DFT results

## InGaZnO₄ with an amorphous structure, reaction In-O + NH3 → In-NH2 + H-O of one molecule with one In-O bond, at one 2.27 Å bond picked for a low product, with the attacked In bonded to 5 O, and the leaving O to 1 Ga, 2 Zn and 1 In at angles of 90°, 95° and 118° to the bond, in the product
r2SCAN+rVV10 results
remark: a learned potential made the glass; other bonds change too; the attacked bond doesn't fully break
Bader charge of the attacked In: 1.89 e
Bader charge of the leaving O: -1.34 e
Bader charge of the molecule's N: -1.34 e
Bader charge of the transferred H: 0.65 e

## amorphous In-Zn oxide (In:Zn = 1:2), Zn atom (bonded to 4 O at 1.95 to 2.03 Å) (the lower in coupling of 2 such), defect-free, quenched sample 6
LAK on r2SCAN geometries results
remark: such values missed their lab check; a learned potential made the glass; the sign means little, as η is near 1
quadrupole coupling C_Q of ⁶⁷Zn: -15.0 MHz